Task: estimate the r2SCAN+U result for orthorhombic Cu₄GeO₆ (C222) (remark: not an altermagnet).
Answer: spin polarisation of a current along its best direction 0.00 %, largest altermagnetic splitting 0.00 eV and mean altermagnetic splitting 0.000 eV

Q: What does r²SCAN give for orthorhombic AsFeGe (Pmn2₁) (remark: not an altermagnet)?
A: The spin polarisation of a current along its best direction is 0.00 %, the largest altermagnetic splitting is 0.00 eV and the mean altermagnetic splitting is 0.000 eV.

Q: What does r²SCAN give for TaFe2 (Fd-3m) (remark: not an altermagnet)?
A: The spin polarisation of a current along its best direction is 0.00 %, the largest altermagnetic splitting is 0.00 eV and the mean altermagnetic splitting is 0.000 eV.

Q: What does r²SCAN give for tetragonal C₄CuEr₂Fe₂NiTb₂ (P4̄m2) (remark: not an altermagnet)?
A: The spin polarisation of a current along its best direction is 0.00 %, the largest altermagnetic splitting is 0.00 eV and the mean altermagnetic splitting is 0.000 eV.

Q: What does r²SCAN give for orthorhombic CuO₃Si (Pmma)?
A: The spin polarisation of a current along its best direction is 0.00 %, the largest altermagnetic splitting is 0.00 eV, the mean altermagnetic splitting is 0.000 eV and the lead of the best altermagnetic order over the best other is -0.6 meV per magnetic atom.

Task: estimate the r²SCAN result for beta-MnO₂.
Answer: spin polarisation of a current along its best direction 0.00 %, largest altermagnetic splitting 0.00 eV, mean altermagnetic splitting 0.000 eV and lead of the best altermagnetic order over the best other -2.4 meV per magnetic atom

Q: What does r²SCAN give for tetragonal CoY (I4₁/amd)?
A: The spin polarisation of a current along its best direction is 40 %, the largest altermagnetic splitting is 0.53 eV, the mean altermagnetic splitting is 0.097 eV and the lead of the best altermagnetic order over the best other is 0.3 meV per magnetic atom.

Q: What does r2SCAN+U give for tetragonal O₃Ti₂ (I4₁/amd) (remark: not an altermagnet)?
A: The spin polarisation of a current along its best direction is 0.00 %, the largest altermagnetic splitting is 0.00 eV and the mean altermagnetic splitting is 0.000 eV.

Task: estimate the r2SCAN+U result for monoclinic F₆FeMn (P2/c).
Answer: spin polarisation of a current along its best direction 0.00 %, largest altermagnetic splitting 0.00 eV, mean altermagnetic splitting 0.000 eV and lead of the best altermagnetic order over the best other -13.8 meV per magnetic atom

Task: estimate the r2SCAN+U result for tetragonal Cu₂O₄Si (I4₁/amd) (remark: not an altermagnet).
Answer: spin polarisation of a current along its best direction 0.00 %, largest altermagnetic splitting 0.00 eV and mean altermagnetic splitting 0.000 eV

Q: What does r2SCAN+U give for tetragonal MnO (P4₂/mnm)?
A: The spin polarisation of a current along its best direction is 0.00 %, the largest altermagnetic splitting is 0.00 eV, the mean altermagnetic splitting is 0.000 eV and the lead of the best altermagnetic order over the best other is -3.7 meV per magnetic atom.

Q: What does r2SCAN+U give for monoclinic Cr₂LiNbO₈V (Cc) (remark: not an altermagnet, but too close in energy to one to be ranked)?
A: The spin polarisation of a current along its best direction is 0.00 %, the largest altermagnetic splitting is 0.00 eV and the mean altermagnetic splitting is 0.000 eV.

Task: estimate the r²SCAN result for monoclinic FeGeLaO₅ (C2/c) (remark: not an altermagnet).
Answer: spin polarisation of a current along its best direction 0.00 %, largest altermagnetic splitting 0.00 eV and mean altermagnetic splitting 0.000 eV

Q: What does r2SCAN+U give for triclinic Ag₂Mn₃O₁₄P₄ (P1̄)?
A: The spin polarisation of a current along its best direction is 0.00 %, the largest altermagnetic splitting is 0.00 eV and the mean altermagnetic splitting is 0.000 eV.

Q: What does r2SCAN+U give for Cu2NiO2 (C2/c) (remark: not an altermagnet)?
A: The spin polarisation of a current along its best direction is 0.00 %, the largest altermagnetic splitting is 0.00 eV and the mean altermagnetic splitting is 0.000 eV.

Task: estimate the r2SCAN+U result for orthorhombic Cr₂O₄Si (Fddd).
Answer: spin polarisation of a current along its best direction 0.00 %, largest altermagnetic splitting 0.00 eV, mean altermagnetic splitting 0.000 eV and lead of the best altermagnetic order over the best other -2.4 meV per magnetic atom